At the r²SCAN level, the O_i–N_C center in 4H-silicon carbide (4H polytype, charge -1, Cs symmetry, local vibrational mode: the 2nd highest of 2 found about its light atoms, mostly of atoms other than the defect's O and N, in a phonon gap) (remark: further local modes may be missing) shows a share of the mode's kinetic energy (on a nearby C, the 4th highest in share of 4 such) of 0.04, a share of the mode's kinetic energy (on a Si 1.78 Å from the defect's N) of 0.02 and a share of the mode's kinetic energy (on the defect's O) of 0.02.
At the r²SCAN level, the H_i–N_Ge center in diamond-cubic germanium (space group Fd-3m) (at the measured lattice, charge 0, C3v symmetry, local vibrational mode: the 2nd highest of 4, a bend or wag of H across its bond to N, 2-fold degenerate) shows a share of the mode's kinetic energy (on the defect's H) of 0.97 and a share of the mode's kinetic energy (on the defect's N) of 0.03.
According to r²SCAN, interstitial H next to interstitial N in monoclinic HfO2 (space group P21/c) (charge 0, C1 symmetry, local vibrational mode: the 3rd highest of 4, a bend or wag of H across its bond to N) has a share of the mode's kinetic energy (on the defect's H) of 0.93 and a share of the mode's kinetic energy (on the defect's N) of 0.05.
According to r²SCAN, the Ge_Si–Al_Si center in low quartz (silica) (charge -1, C1 symmetry, local vibrational mode: the only one, mostly of atoms other than the defect's Al, in a phonon gap) has a share of the mode's kinetic energy (on an O 1.74 Å from the defect's Al) of 0.77, a share of the mode's kinetic energy (on a nearby Ge) of 0.08 and a share of the mode's kinetic energy (on the defect's Al) of 0.06.
At the r²SCAN level, the N_i–N_i center in wurtzite gallium nitride (charge +2, Cs symmetry, local vibrational mode: the 8th highest of 8 found about its light atoms, in a phonon gap) (remark: the defect has a further local mode, which wasn't calculated) shows a share of the mode's kinetic energy (on a Ga 1.93 Å from the defect's N) of 0.02 and an angle of the motion from the c axis (for one of the defect's two N) of 76 degrees.
At the r²SCAN level, interstitial Si in zinc-blende SiGe (space group F-43m) (an ordered alloy, charge +2, Td symmetry, local vibrational mode: the 2nd highest of 2 found about its light atoms, mostly of atoms other than the defect's Si, 3-fold degenerate, in a phonon gap) (remark: further local modes may be missing) shows a share of the mode's kinetic energy (on a Si 2.48 Å from the defect's Si, the highest in share of 4 such) of 0.20, a share of the mode's kinetic energy (on a Si 2.48 Å from the defect's Si, the 2nd highest in share of 4 such) of 0.18, a share of the mode's kinetic energy (on a Si 2.48 Å from the defect's Si, the 3rd highest in share of 4 such) of 0.17, a share of the mode's kinetic energy (on a Si 2.48 Å from the defect's Si, the 4th highest in share of 4 such) of 0.13, a share of the mode's kinetic energy (on the defect's Si) of 0.04 and a share of the mode's kinetic energy (on a Ge 2.85 Å from the defect's Si, the highest in share of 4 such) of 0.03.
According to r²SCAN, the H_i–Ga_Ge center in rutile germania (space group P4_2/mnm) (charge 0, C1 symmetry, local vibrational mode: the 2nd highest of 3, a bend or wag of H across its bond to O) has a share of the mode's kinetic energy (on the defect's H) of 0.96, a share of the mode's kinetic energy (on an O 0.98 Å from the defect's H) of 0.03 and an angle of the motion from the c axis (for the defect's H) of 82 degrees.
At the r²SCAN level, the point defect H_i in monoclinic gallium(III) oxide (charge +1, Cs symmetry, local vibrational mode: the 3rd highest of 3, a bend or wag of H across its bond to O) shows a share of the mode's kinetic energy (on the defect's H) of 0.96 and a share of the mode's kinetic energy (on an O 1.06 Å from the defect's H) of 0.02.
According to r²SCAN, the H_i–Al_Si center in diamond cubic silicon (space group Fd-3m) (charge 0, Cs symmetry, local vibrational mode: the highest of 2, mainly a stretch of Si-H) has a share of the mode's kinetic energy (on the defect's H) of 0.98 and an angle of the motion from a ⟨111⟩ direction (for the defect's H) of 4 degrees.
At the r²SCAN level, the H_i–Y_Hf center in hafnon (hafnium silicate) (charge 0, C1 symmetry, local vibrational mode: the 4th highest of 4, a bend or wag of H across its bond to O, in a phonon gap) shows a share of the mode's kinetic energy (on the defect's H) of 0.57, a share of the mode's kinetic energy (on an O 0.99 Å from the defect's H) of 0.21, a share of the mode's kinetic energy (on a nearby Si) of 0.10 and an angle of the motion from the c axis (for the defect's H) of 28 degrees.
At the r²SCAN level, the H_i–C_P center in zinc-blende indium phosphide (charge 0, C3v symmetry, local vibrational mode: the 3rd highest of 4, 2-fold degenerate) shows a share of the mode's kinetic energy (on the defect's C) of 0.71 and a share of the mode's kinetic energy (on the defect's H) of 0.23.
At the r²SCAN level, the H_i–C_Si center in β-silicon nitride (charge -1, Cs symmetry, local vibrational mode: the 4th highest of 4 found about its light atoms, in a phonon gap) (remark: the defect has a further local mode, which wasn't calculated; may lie within the host's longitudinal optical band) shows a share of the mode's kinetic energy (on an N 1.48 Å from the defect's C) of 0.22, a share of the mode's kinetic energy (on the defect's C) of 0.16, a share of the mode's kinetic energy (on a nearby Si, the higher in share of 2 such) of 0.12, a share of the mode's kinetic energy (on a nearby Si, the lower in share of 2 such) of 0.11, a share of the mode's kinetic energy (on an N 1.54 Å from the defect's C) of 0.05 and a share of the mode's kinetic energy (on an N 1.55 Å from the defect's C) of 0.05.
According to r²SCAN, interstitial H in rutile TiO2 (space group P42/mnm) (charge +1, Cs symmetry, local vibrational mode: the 2nd highest of 2, a bend or wag of H across its bond to O) (remark: the perfect host has unstable modes in r2SCAN) has a share of the mode's kinetic energy (on the defect's H) of 0.94, a share of the mode's kinetic energy (on an O 0.98 Å from the defect's H) of 0.03 and an angle of the motion from the c axis (for the defect's H) of 90 degrees.
According to r²SCAN, the point defect O_i in alpha-aluminum oxide (charge 0, C2 symmetry, local vibrational mode: the only one, mainly a stretch of O-O) has a share of the mode's kinetic energy (on an O 1.46 Å from the defect's O) of 0.48, a share of the mode's kinetic energy (on the defect's O) of 0.48 and an angle of the motion from the c axis (for the defect's O) of 49 degrees.
According to r²SCAN, the H_i–H_i center in 2H-aluminum nitride (charge 0, C3v symmetry, local vibrational mode: the 3rd highest of 3, mainly a rattling of the whole H2 molecule) has a share of the mode's kinetic energy (on the other of the defect's two H) of 0.42, a share of the mode's kinetic energy (on one of the defect's two H) of 0.40 and an angle of the motion from the c axis (for the other of the defect's two H) of 0 degrees.
At the r²SCAN level, the H_i–Al_C center in cubic carbon (space group Fd-3m) (charge 0, Cs symmetry, local vibrational mode: the highest of 2, an asymmetric C-H-Al stretch) shows a share of the mode's kinetic energy (on the defect's H) of 0.94, a share of the mode's kinetic energy (on a C 1.10 Å from the defect's H) of 0.04 and an angle of the motion from a ⟨111⟩ direction (for the defect's H) of 1 degrees.
At the r²SCAN level, the H_i–Cu_Zn center in wurtzite zinc oxide (charge +1, Cs symmetry, local vibrational mode: the 3rd highest of 4, a bend or wag of H across its bond to O) shows a share of the mode's kinetic energy (on the defect's H) of 0.84, a share of the mode's kinetic energy (on an O 0.97 Å from the defect's H) of 0.10 and an angle of the motion from the c axis (for the defect's H) of 27 degrees.
According to r²SCAN, the H_i–Al_Hf center in monoclinic HZO (space group Pc) (polar orthorhombic phase, Hf and Zr in alternate (001) planes, charge 0, C1 symmetry, local vibrational mode: the highest of 2, mainly a stretch of O-H) has a share of the mode's kinetic energy (on the defect's H) of 0.94 and a share of the mode's kinetic energy (on an O 0.98 Å from the defect's H) of 0.06.
According to r²SCAN, the point defect N_O in monoclinic IGZO (space group P2/m) (Ga and Zn ordered in rows, charge +4, C1 symmetry, local vibrational mode: the 2nd highest of 3 found about its light atoms, an asymmetric O-N-O stretch) (remark: further local modes may be missing) has a share of the mode's kinetic energy (on the defect's N) of 0.62, a share of the mode's kinetic energy (on an O 1.38 Å from the defect's N) of 0.20 and a share of the mode's kinetic energy (on an O 1.35 Å from the defect's N) of 0.14.
According to r²SCAN, the V_Be–B_Be center in wurtzite beryllium oxide (space group P6_3mc) (charge +1, C1 symmetry, local vibrational mode: the only one, mainly a stretch of O-B) (remark: may lie within the host's longitudinal optical band) has a share of the mode's kinetic energy (on the defect's B) of 0.53, a share of the mode's kinetic energy (on an O 1.43 Å from the defect's B) of 0.17 and an angle of the motion from the c axis (for the defect's B) of 67 degrees.
According to r²SCAN, the V_Y–Si_Y center in cubic yttria (charge -2, C1 symmetry, local vibrational mode: the 4th highest of 4, mainly a stretch of O-Si) has a share of the mode's kinetic energy (on an O 1.69 Å from the defect's Si, the highest in share of 3 such) of 0.50, a share of the mode's kinetic energy (on an O 1.69 Å from the defect's Si, the 2nd highest in share of 3 such) of 0.16, a share of the mode's kinetic energy (on the defect's Si) of 0.15, a share of the mode's kinetic energy (on an O 1.64 Å from the defect's Si) of 0.09 and a share of the mode's kinetic energy (on an O 1.69 Å from the defect's Si, the 3rd highest in share of 3 such) of 0.06.